Computed values

Task: estimate the PBEsol result for the (010) surface of NbWAl6 (space group C2/m) (9.7 Å film).
Answer: density of states within about 0.2 eV of the Fermi level 0.314 states/eV per atom

Q: What does r2SCAN give for the (001) surface of Tl2WCl4Br2 (space group C2/m) (11.4 Å film)?
A: The density of states within about 0.2 eV of the Fermi level is 1.214 states/eV per atom.